monoclinic ordered Hf₀.₅Zr₀.₅O₂ (Pc), complex of a F dopant on an O site and a vacant O site (F_O–Va_O), polar orthorhombic phase, Hf and Zr in alternate (001) planes, charge 0, spin 1/2, on the O site with 2 Hf and 1 Zr at a mean 2.11 Å and the O site with 2 Hf and 2 Zr at a mean 2.19 Å, about C1 symmetry, nucleus: Hf with 5 O at 2.09 to 2.22 Å and 1 F at 2.19 Å, 3.21 Å from the atom with the most spin | DD-PBE0 on HSE06 geometries (remark: hardly checked against measurements for such a metal; the orbital term is left out, and may be large; the isotropic part lacks core polarization) | ¹⁷⁷Hf isotropic hyperfine parameter a_iso: -20.0 MHz | axial hyperfine constant b of hafnium-177 with A∥ = a + 2b: 5.54 MHz
monoclinic HfO2 (P21/c), F on O's site next to N on O's site, charge +1, spin 1/2, on the O site with 3 Hf at a mean 2.08 Å and the O site with 3 Hf at a mean 2.08 Å, about C1 symmetry, nucleus: Hf with 5 O at 2.06 to 2.19 Å, 1 N at 2.10 Å and 1 F at 2.17 Å, 2.1 Å from the atom with the most spin | PBEsol on HSE06 geometries (remark: this charge is never the stable one; the isotropic part lacks core polarization) | ¹⁷⁷Hf isotropic hyperfine parameter a_iso: -20.4 MHz | axial hyperfine constant b of hafnium-177 with A∥ = a + 2b: 2.67 MHz
HfSiO4 (I41/amd), interstitial H, charge 0, spin 1/2, about C2 symmetry, nucleus: Hf with 8 O at 2.11 to 2.29 Å, 2.87 Å from the atom with the most spin, mean of 2 alike | PBEsol on HSE06 geometries (remark: this charge is never the stable one; the isotropic part lacks core polarization) | ¹⁷⁷Hf isotropic hyperfine parameter a_iso: -2.54 MHz | axial hyperfine constant b of hafnium-177 with A∥ = a + 2b: -0.06 MHz